First-principles data

Calculations on orthorhombic BaMnZn₂GeAs (Cmcm) with r²SCAN yield an average volume per atom of 21.6 Å3/atom.

With r²SCAN, we obtain for monoclinic Sr₃Au₂O₄ (P2₁/c) a formation energy per atom of -2.01 eV per atom.

Calculations on triclinic NiIn₂O₅ (P1̄) with r2SCAN+U yield a density ρ of 6.53 g cm⁻³ and an energy relative to the most stable decomposition products of 84 meV atom⁻¹.

With r²SCAN, we obtain for the (100) facet of monoclinic LuMnSiO₅ (C2/c) a specific surface energy of 0.73 J/m2.

With PET-MAD, harmonic, on a structure that the potential relaxed and DFT didn't, we obtain for BaMoAgP3 (Pm) a lowest zone-center optical phonon frequency (MLIP, imaginary shown as negative) of 10 cm-1, a maximum phonon frequency at Γ from a machine-learned interatomic potential (no NAC) of 463 cm-1, a minimum phonon frequency over cell-doubling q-points with a machine-learned interatomic potential (negative values denote imaginary frequencies) of 6 cm-1, a frequency of the most unstable phonon mode with a machine-learned interatomic potential (negative, or 0 if all modes are stable) of 0 cm-1, a highest phonon frequency from a machine-learned interatomic potential of 464 cm-1 and a ⟨ω_ph⟩ (ML potential) of 202 cm-1.

With r2SCAN+U, we obtain for the (101̄4) facet of rhombohedral Mg₄NiMn₃O₈ (R3̄m) a specific surface energy of 2.25 J/m2.

Calculations on tetragonal Mg₃Te₂S (P4₂/mmc) with r2SCAN+rVV10 yield a formation energy per atom of -1.07 eV per atom.

Calculations on triclinic CuAg₂P (P1) with r2SCAN+rVV10 yield a formation energy per atom of -0.01 eV per atom.

Calculations on Co3Ni (Pm-3n) with r²SCAN yield a modulus of rigidity (G) of 45 GPa and an E of 125 GPa.

Calculations on rhombohedral Li₂Bi₄Se₇ (R3̄m) with r2SCAN+rVV10 yield a magnetic moment of 0.00 μB per atom.

Calculations on orthorhombic InVI₃ (Pnma) with r2SCAN+U+rVV10 yield an average volume per atom of 33.8 Å3/atom.

With r2SCAN+rVV10, we obtain for monoclinic Rb₅Li₅CdMn₄Se₁₀ (Cm) a bulk modulus of 27 GPa.

Calculations on trigonal Rb₃YNb₂O₈ (P3̄m1) with HSE06 yield a calculated minimum direct energy gap of 6.02 eV.

With r2SCAN+rVV10, we obtain for monoclinic CuRuO₅ (P2/m) a magnetic moment of 0.00 μB per atom.

Calculations on monoclinic BiV₃O₆ (Cc) with r2SCAN+U+rVV10 yield an average volume per atom of 11.3 Å3/atom.

With derived from AFQMC on cohesion (with the RPA's size correction), we obtain for AgZn2InS4 (I-42m) a correlation part of the cohesive energy of 1.34 eV per atom.

With G0W0 from HSE06, we obtain for KTlBiF6 (Cmmm) a lowest direct QP gap from one-shot GW starting from HSE06 of 5.45 eV and an E_g^dir − E_g (HSE06+G0W0) of 0.22 eV.

With r²SCAN, we obtain for hexagonal CoNb₈N₉ (P6̄m2) a formation energy per atom of -1.19 eV per atom.

With r²SCAN, we obtain for orthorhombic NbWCo₂ (Cmmm) a formation energy per atom of 0.04 eV per atom.

Calculations on tetragonal beryllium orthosilicate (I4̄2d) with diffusion Monte Carlo on cohesion (with LDA's fixed nodes, against r2SCAN) yield a DMC correction to the cohesive energy of -0.11 eV per atom.

With r²SCAN, we obtain for orthorhombic SrCu₂F₆ (Pnma) a magnetic moment of 0.00 μB per atom.

With r2SCAN+rVV10, we obtain for triclinic VSbP (P1) a formation energy per atom of -0.57 eV per atom.

Calculations on hexagonal Zr₃O₂ (P6/mmm) (NSP calculation) with r²SCAN yield a formation energy per atom of -2.28 eV per atom.

With r²SCAN, we obtain for cubic Ru₂FeSi (Fm3̄m) a modulus of rigidity (G) of 137 GPa and an E of 352 GPa.

With r²SCAN, we obtain for triclinic Ag₁₁Mg₁₁Fe₃AlO₃F₃₉ (P1) a formation energy per atom of -2.73 eV per atom.

Calculations on orthorhombic gallium(II) oxide (Pnnm) (NSP calculation) with r2SCAN+U yield a formation energy per atom of -1.81 eV per atom.

With r2SCAN+rVV10, we obtain for trigonal Ga₃Bi₅ (P3̄m1) an average volume per atom of 32.4 Å3/atom.

With r2SCAN+rVV10, we obtain for trigonal Sr₃Ca₆SiSb₂N₂ (P3̄m1) a density ρ of 3.61 g cm⁻³ and an E_coh per atom of 3.77 eV per atom.

With rev-vdW-DF2, we obtain for trigonal LiTi₂S₃Cl₃ (P3̄1m) an average volume per atom of 19.8 Å3/atom.

Calculations on orthorhombic TaCoB₂ (Cmcm) with r²SCAN yield a formation energy per atom of -0.60 eV per atom.

With r2SCAN+DMFT at 600 K with a fixed double counting, we obtain for D022-ordered CrNi₃ (double counting: fixed, bands: r2scan, kelvin: 600) a smaller of the magnetic-ion shares of the valence and conduction band edge states in DMFT, taken as 0 when no gap exists or a wide band sets it of 0.00 %.

Calculations on orthorhombic W₂Ga₃Si (Cmce) (NSP calculation) with r²SCAN yield a density ρ of 9.86 g cm⁻³, an E_coh per atom of 4.82 eV per atom and a DOS at the Fermi level of 0.43 per eV per atom.